Simulation summary

| formula | system | method | remark | result |
|---|---|---|---|---|
| amorphous HfO2 with 6.7 F per nm² | Si atom (bonded to H and 3 C) of intact adsorbed SiHMe3, coverage 0.84 per nm² | PBEsol ΔSCF on r2SCAN+rVV10 geometries | its lab check passed, but had no case like this; one small patch, and a learned potential made the glass; the surface is metastable, as it has a lower form | binding energy E<sub>b</sub> of the silicon 2p3/2 level with respect to the vacuum level of the surface without adsorbates (calibrated to one measured line) 106.29 eV |
| theta-TaN(0001) terminated by Ta | ordered monolayer of the phosphonic acid C6H7O3P (R-PO(OH)2 → RPO3H* + ½ H2, R = phenyl) | optB88-vdW on rev-vdW-DF2 geometries | not checked against measurements; the uncoated surface has a lower, rebuilt form; a small difference, which magnifies errors; at one density or more, not every molecule is bonded to the surface; at one density or more, a ring has leant over, and binds through its carbons; at one density or more, a proton has passed between the heads, so the equation gives their average form; at one density or more, a packing that reacted further is lower, so the layer may not last | ΔE per added molecule (3.36 → 3.84 molecules/nm², ΔE < 0 favorable) -6.5 eV |
| gallium arsenide | cobalt interstitial (Co<sub>i</sub>), charge +1, spin 1, about Td symmetry, nucleus: Co with 4 Ga at 2.57 Å and 6 As at 2.83 Å, part of the defect and with the most spin | r2SCAN on HSE06 geometries | not checked against measurements | ⁵⁹Co nuclear quadrupole coupling constant 0.00 MHz |
| α-AlF<sub>3</sub>(01-12) at its sixfold-coordinated site | reaction Al* + 3 F* + 2 HBr(g) → Al vacancy + AlFBr2(g) + 2 HF(g) at a top Al atom (originally bonded to 6 F), cell area 1.92 nm² | ωB97M-V//r2SCAN+rVV10 | r2SCAN+rVV10 missed its lab check on which materials etch | total reaction energy per atom removed 5.96 eV |